Calculated properties

bare, distorted (100) surface of cubic TaN, surface N atom (bonded to 4 Ta, and to Si of the adsorbate; 0.3 Å above the adsorbate-free surface's top heavy atom) beside intact adsorbed Si2Cl6, θ = 0.65 nm⁻²
functional: r2SCAN ΔSCF on r2SCAN+rVV10 geometries
remark: its lab check passed, but had no case like this; the thin slab distorts; the surface is metastable, as it has a lower form; partly dissociated, with a bond stretched by over 18%; the slab is probably too thin, so it may be 0.4 eV off
N 1s core-level binding energy relative to E<sub>F</sub> (calibrated against one experimental peak): 397.94 eV
ΔE<sub>B</sub>(N 1s) relative to the substrate line: -0.48 eV
initial-state contribution to the substrate-referenced nitrogen 1s binding-energy shift: -0.77 eV
ΔBE_final(N 1s) vs. substrate peak: 0.29 eV

amorphous Ga-Zn oxide (Ga:Zn = 2:1), O atom (bonded to 2 Ga and 1 Zn; 2.99 Å from the defect) at an O vacancy holding one H (charge +1; as H on metal; the missing O was bonded to 2 Ga and 1 Zn; nearest metals Ga at 1.6 Å, Zn at 1.9 Å, Ga at 2.1 Å, Zn at 3.4 Å and Zn at 3.7 Å)
functional: LAK on r2SCAN geometries
remark: such values missed their lab check; a learned potential made the glass
C_Q (e²qQ/h) of ¹⁷O: 5.05 MHz

excess Ir atom in non-crystalline ZrO<sub>2</sub>, +3 charge state, Fermi level at the middle of the gap, averaged over supercells using the most stable site in each
functional: r2SCAN+rVV10 on r2SCAN geometries
remark: not checked against measurements; a learned potential made the glass
heat of solution relative to bulk Ir: 2.40 eV
solution energy relative to an isolated Ir atom: -5.18 eV

O vacancy whose neighbors include 2 N in place of 2 O, near the interface of a-SiO<sub>2</sub> on a-InGaZnO<sub>4</sub>, in the amorphous InGaZnO<sub>4</sub>, 0.8 Å away from interface 1
functional: TASK
remark: one site in one model; shallow levels aren't counted; involves a charge at which two N have bonded as N2 or its anion; includes a wider rearrangement of the stack; its depth differs with its charge
stable charge state at the VBM of amorphous InGaZnO<sub>4</sub>: 6 e

4H-SiC, complex of a Ga dopant on a Si site and an interstitial H atom, 4H polytype, charge -1, spin 1/2, on the quasi-cubic site of Si, about Cs symmetry, nucleus: H with 3 Si at 1.95 to 2.00 Å and 3 C at 2.07 to 2.11 Å, part of the defect and with the most spin
functional: PBEsol on HSE06 geometries
remark: this charge is never the stable one
isotropic hyperfine constant a of the ¹H nucleus: 878 MHz
¹H anisotropic hyperfine constant b (A∥ = a + 2b): 0.43 MHz
N↑ − N↓ in the atom's Voronoi cell: 0.420 electrons

reaction Co(EtCp)2* → Co(cyclo[C(CHCH3)CHCHCHCH])(EtCp)* + H* on Si-terminated CoSi2(111) precovered with 2.7 N(CH3)2 per nm², slab area 1.49 × 10⁻¹⁴ cm² per cell
functional: rev-vdW-DF2
remark: this method missed its lab check on clean surfaces' barriers
energy barrier for the surface reaction from the adsorbed initial state: 1.18 eV
E<sub>TS</sub> relative to the gas-phase reactant: -0.21 eV
transition-state energy relative to that on the clean surface, both referenced to the gas phase: 0.34 eV

alpha-Al<sub>2</sub>O<sub>3</sub>, complex of a C dopant on an O site and a C dopant on an O site, charge -1, spin 1/2, about C1 symmetry, nucleus: Al with 3 O at 1.79 to 1.84 Å and 2 C at 1.93 to 1.95 Å, 1.95 Å from the atom with the most spin
functional: r2SCAN on HSE06 geometries
remark: the isotropic part lacks core polarization
isotropic ²⁷Al HFCC: 8.58 MHz
²⁷Al anisotropic hyperfine constant b (A∥ = a + 2b): 15.2 MHz

RuAl (space group Pm-3m), Ga diffusing by the vacancy mechanism, substitutional on the Al site, paired with an Al vacancy, chemical potentials limited by the elemental phases or spontaneous vacancy formation, competing compounds neglected
functional: r2SCAN
remark: this method missed its lab check; a structure wasn't relaxed in its final electronic state; an upper bound; the vacancy wasn't relaxed in its final electronic state; diffusion in real samples may be far faster
Ru-rich activation energy for diffusion via equilibrium vacancies: 5.60 eV
Al-rich activation energy for diffusion via equilibrium vacancies: 7.03 eV

one boron atom introduced into the amorphous WSi<sub>2</sub> structure, in one cell, at the highest saddle of the easiest endless path, with nearby atoms Si 1.96, Si 2.03, W 2.16, W 2.28, W 2.50 Å away, without zero-point energy
functional: RPBE on rescaled r2SCAN geometries
remark: not checked against measurements; the glass itself settled at a site, which makes this unsure; for H in metallic glasses such barriers are mostly above the measured ones; a learned potential made the glass
diffusion barrier: 1.57 eV

wurtzite ZnO (space group P6<sub>3</sub>mc), complex of an Al dopant on a Zn site and a Mg dopant on a Zn site, Cs-symmetric defect, net charge +1
functional: r2SCAN
average Al–O bond length over 4 bonds to the defect Al: 1.791 Å
average Mg–O bond length over 4 bonds to the defect Mg: 1.968 Å
total spin magnetic moment: 0 μ_B

gas-phase ion-pair formation e⁻ + BMe2(dmp) → BMe(dmp)⁺ + CH3⁻ + e⁻, dmp: 3-dimethylaminopropyl
functional: ωB97M-V//ωB97X-D3(BJ)
remark: not checked against measurements
thermodynamic threshold energy at 0 K: 8.08 eV

clean (001) facet of m-HfO<sub>2</sub>, etch step ClF3(g) → ClF (near the surface, with no covalent bond to it) + F (on 1 Hf and 1 O) + F (on 2 Hf) (ClF3 breaking its Cl-F bond), periodic surface cell, 1.06 nm² in area
functional: r2SCAN+rVV10
remark: not checked against measurements; the surface is metastable, as it has a lower form
reaction energy of the same dissociation from separated reactants to the lowest-energy product found (bonding may differ from the equation): -2.86 eV

the gas-phase ion-pair formation e⁻ + SbCl2(NEt2) → SbCl(NEt2)⁺ + Cl⁻ + e⁻
functional: CCSD(T)//ωB97X-D3(BJ)
remark: not checked against measurements
thermodynamic threshold energy at 0 K: 6.54 eV

SiHCl3 adsorbed on Si-terminated PtSi(011) (axes b < a < c) precovered with 3.8 CH3 per nm², 1.58 nm² cell
functional: rev-vdW-DF2
net Bader charge of the adsorbate: -0.05 e
adsorption-induced work function change: 0.20 eV
highest unscaled harmonic adsorbate frequency ω<sub>max</sub>: 2200 cm^-1

perovskite SrZrO<sub>3</sub> with 1 Zn and 2 Ta both substituting for Zr per 8 formula units, lowest-energy configuration found, zero stress, SG P-1, pseudocubic a ≤ b ≤ c, single-domain, 0 K, strain held fixed
functional: PBEsol
remark: not checked against measurements
relative permittivity ε<sub>r</sub> in the b direction from the D–E chord between ±1 MV/cm: 43.9
P(1 MV/cm) − P(0) along b: 3.80 μC cm⁻²
stored energy density at 1 MV/cm along the b axis: 1.89 J/cm³

otherwise clean InAs(110) surface, reaction C2H5* + H* → C2H6(g) (recombinative desorption) at two top atoms that face each other across a trough (In-C2H5 and As-H), slab model with a 1.57 nm² lateral cell
functional: r2SCAN+rVV10
ZPE correction to the barrier: -0.06 eV
ZPE correction to the reaction energy, with separated products as the final state: 0.08 eV